Computed values

Within transition-state theory on r²SCAN+rVV10 (no better than guessing on published processes), the initial uptake of tricarbonyl(trimethylenemethane)ruthenium after the inhibitor 3-hexyne (100 Pa; a full layer wherever it stays) on bare Ru(0001) versus amorphous SiO2 with 4.1 OH per nm² (precursor at 10 Pa) (remark: this method missed its lab check on sticking probabilities; first steps on ideal surfaces, not a film's selectivity; one patch of a glass that a learned potential made; the limits are for a further step that takes 1 s or no time; the reference surface relaxed to a lower form; the slab has a lower form; this approach missed its lab check on selectivity; uptake on Ru(0001) is rough) is found to have a lower limit of log10 of the uptake rate on Ru(0001) over that on SiO2 (250 °C) of -11.5, a lower limit of log10 of the uptake rate on Ru(0001) over that on SiO2 (350 °C) of -9.6, a upper limit of log10 of the uptake rate on Ru(0001) over that on SiO2 (250 °C) of -10.0 and a upper limit of log10 of the uptake rate on Ru(0001) over that on SiO2 (350 °C) of -6.3.